With r2SCAN meta-GGA, we obtain for the (201) β-magnesium dihydride surface (space group Pa-3, no. 205) a surface energy γ of 0.58 J m⁻².
With r2SCAN+rVV10, we obtain for the (100) surface of HgPo (space group Fm-3m) a surface energy γ of 0.37 J m⁻².